Within rev-vdW-DF2, the band of the O-H stretch of hydrogen-bonded OH bonded to two Zn (the higher in wavenumber of 2 such; one mode per cell) at the reacting site after the step O-MoO2Cl* + H2O → O-MoO2(OH)* + HCl (earlier: MoO2Cl2 binds at O-H and loses Cl as HCl) on amorphous InGaZnO4 with 6.9 OH per nm² (1.2 nm² cell) (remark: one small patch, and a learned potential made the glass; the product may have lower forms) is found to have a mean bond length ⟨r⟩ of the stretching bonds of 0.976 angstrom.
Within rev-vdW-DF2, the band of the Si-H stretch of SiH bonded to three Rh (one mode per cell) at the reacting site before the step SiH3* → SiH2* + H* (earlier: SiH4 dissociates at its bond to H) on bare Rh(111) (1.0 nm² cell) (remark: two H had left the Si atom beforehand, which the equation doesn't show) is found to have a mean bond length ⟨r⟩ of the stretching bonds of 1.502 angstrom.